Simulation summary

Within r²SCAN with HSE06 band edges, a Mg₅Ga₂ contact to 6H-SiC (0001̄) (remark: this method failed its lab check) is found to have an n-SBH of 0.86 eV and a p-SBH of 2.04 eV.